transition-state theory on optB88-vdW//r²SCAN+rVV10 gives the reaction Hf(NMe2)4 → Hf(NMe2)3* + NMe2* (Hf(NMe2)4 = tetrakis(dimethylamido)hafnium) at a full inhibitor layer of butyltrihydroxysilane (bound by Si(nBu)(OH)3 → SiC4H11O3* + ½ H2; 5.4 per nm²) on bare W(110) (1.48 nm² cell, gas at 10 Pa) (remark: not checked against measurements; a surface atom is drawn up, over an unknown barrier; from a constrained structure, not a true saddle; its electronic state is in doubt; with estimated vibrations) a base-10 logarithm of the unimolecular rate constant from the adsorbed state in s⁻¹ at 250 °C of -114.8. transition-state theory on optB88-vdW//r²SCAN+rVV10 gives the reaction [C6H17N2Si]* + HfCp2Me2 → Me* + [C6H17N2Si]Hf(C5H5)2Me* (HfCp2Me2 = bis(cyclopentadienyl)dimethylhafnium) at a full inhibitor layer of bis(dimethylamino)dimethylsilane (bound by SiMe2(NMe2)2 → SiC6H17N2* + ½ H2; 1.9 per nm²), less one molecule per cell, on bare (0001) face of ruthenium (1.57 nm² surface unit cell, gas-phase pressure of 10 Pa) (remark: not checked against measurements; from a constrained structure, not a true saddle; with estimated vibrations) a base-10 logarithm of the unimolecular rate constant from the adsorbed state in s⁻¹ at 250 °C of -4.1. transition-state theory on rev-vdW-DF2//r²SCAN+rVV10 gives the reaction [C2H6N]* + Ru(tmm)(CO)3 → [C2H6N]Ru(tmm)(CO)2* + CO (Ru(tmm)(CO)3 = tricarbonyl(trimethylenemethane)ruthenium) at a full inhibitor layer of (dimethylamino)trimethylsilane (bound by SiMe3(NMe2) → SiC3H9* + C2H6N*; 0.8 per nm²) on HfO2 (amorphous, bare surface) (1.19 nm² surface unit cell, gas-phase pressure of 10 Pa) (remark: not checked against measurements; an unconfirmed saddle; one patch of a glass that a learned potential made; with estimated vibrations) a base-10 logarithm of the unimolecular rate constant from the adsorbed state in s⁻¹ at 250 °C of -9.8. transition-state theory on HSE06-D3(BJ)//r²SCAN+rVV10 gives the reaction O-[C3H9Si]* + TiI4 → O-TiI3* + [C3H9Si]I at a full inhibitor layer of (dimethylamino)trimethylsilane (bound by SiMe3(NMe2) + H* → SiC3H9* + C2H7N; 2.8 per nm²) on amorphous SiO2 surface bearing 4.1 OH groups per nm² (1.45 nm² surface unit cell, gas-phase pressure of 10 Pa) (remark: not checked against measurements; one patch of a glass that a learned potential made; the slab has a lower form; with estimated vibrations) a base-10 logarithm of the unimolecular rate constant from the adsorbed state in s⁻¹ at 400 °C of -5.2. transition-state theory on optB88-vdW//r²SCAN+rVV10 gives the reaction [C4H9N]H* + RuO4 → [C4H9N]ORuO2(OH)* at a full inhibitor layer of butylamine (bound by BuNH2 → C4H10N* + ½ H2; 6.1 per nm²) on bare (111) face of copper (1.48 nm² surface unit cell, gas-phase pressure of 10 Pa) (remark: not checked against measurements; an unconfirmed saddle; the adsorbed precursor is ionized, so this holds only at about one per cell; with estimated vibrations) a base-10 logarithm of the unimolecular rate constant from the adsorbed state in s⁻¹ at 250 °C of 0.0. transition-state theory on rev-vdW-DF2//r²SCAN+rVV10 predicts that the reaction Ru(tmm)(CO)3 → Ru(tmm)(CO)2* + CO* (Ru(tmm)(CO)3 = tricarbonyl(trimethylenemethane)ruthenium) at a full inhibitor layer of trimethoxy(propyl)silane (bound by Si(nPr)(OMe)3 → SiC5H13O2* + CH2O* + ½ H2; 2.0 per nm²) on bare Mo(110) (1.54 nm² cell, gas at 10 Pa) (remark: not checked against measurements; from a constrained structure, not a true saddle; the inhibitors move aside, over an unknown barrier; the top may be a constrained point on the way into the layer; with estimated vibrations) has a base-10 logarithm of the unimolecular rate constant from the adsorbed state in s⁻¹ at 250 °C of 0.8.